Simulation summary

With DD-RSH-CAM, we obtain for a beryllium dopant on an aluminum site (BeAl) in Al7BN8 in Cm (ordered alloy, Wyckoff position 4b, coordinated by 4 N at an average distance of 1.90 Å) a nearest-neighbour Be–N distance, charge state +3 of 1.56 Å, a Δr(Be) from the lattice site, q = +3 of 0.46 Å, a nearest-neighbour Be–N distance, charge state +2 of 1.63 Å, a Δr(Be) from the lattice site, q = +2 of 0.23 Å, a nearest-neighbour Be–N distance, charge state +1 of 1.68 Å and a Δr(Be) from the lattice site, q = +1 of 0.11 Å.